Calculated properties

yttrium carbonate (Y₂(CO₃)₃) (Amm2), helium interstitial defect
functional: r2SCAN
remark: in a cell of 14 atoms
binding energy of a single interstitial He atom: -0.02 eV
lattice volume expansion due to a single helium interstitial: 0.5 Å^3

Sc2MoGaC2 (P63/mmc), interstitial He
functional: r2SCAN
binding energy of a single interstitial He atom: -1.25 eV
lattice volume expansion due to a single helium interstitial: 4.6 Å^3
net cell magnetic moment change ΔM for one added He atom: 0.00 μ_B